DFT results

crystal & system & functional & remark & off-normal exit angle of the reflected Ar projectile [°] & scattering angle of reflected Ar relative to the incident direction [°] \\
\hline
surface-fluorinated monoclinic HfO$_2$($\bar{1}$11) (F areal density 18.3 nm⁻²) & one impact of a neutral 25 eV Ar atom, incident at 30° from the normal, on a line that passes 1.02 Å from F 1.2 Å above the top and 1.97 Å from F 1.0 Å above the top, slab at 0 K & r²SCAN molecular dynamics & not checked against measurements; one trajectory, not a mean & 25 & 125 \\